DFT results

[optB88-vdW//r2SCAN+rVV10] a-HfO2 (6.7 OH/nm²), reaction O-H* + HfCl4 → O-HfCl3* + HCl at a full inhibitor layer of methanethiol (bound by MeSH + OH* → CH3S* + H2O; 3.3 per nm²), 1.19 nm² cell (remark: not checked against measurements; one patch of a glass that a learned potential made): transition-state energy referenced to the reactants at infinite separation = -1.00 eV, reaction barrier from the adsorbed state = 0.50 eV, change in transition-state energy on inhibition, inhibited minus uninhibited, most favourable site on each surface = 0.49 eV, ΔE_rxn (separated reactants → adsorbed products) = -1.44 eV, reaction energy from the separated reactants to the separated products = -0.95 eV
[transition-state theory on optB88-vdW//r2SCAN+rVV10] pristine (100) surface of TiN, reaction [C6H6N]* + SiH3(NSi2H6) → NSi2H6* + [C6H6N]SiH3* at a full inhibitor layer of aniline (bound by aniline → C6H6N* + ½ H2; 4.5 per nm²), less one molecule per cell,, 1.78 nm² cell, gas at 10 Pa (remark: not checked against measurements; an unconfirmed saddle; the product can fall back, so it assumes a further step that takes 1 s; with estimated vibrations): log10 of the net turnover frequency in s⁻¹ at 150 °C, neglecting competing reactions = -16.0, log10 of the net turnover frequency in s⁻¹ at 250 °C, neglecting competing reactions = -16.0, log10 of the net turnover frequency in s⁻¹ at 350 °C, neglecting competing reactions = -15.9